Formula & Symmetry & Theory & Density [g/cm³] & Energy above competing phases [meV/atom] & Cohesive energy [eV/atom] \\
\hline
TcO3F & P21/c & GGA-PBE & 3.32 & 27 & 5.00 \\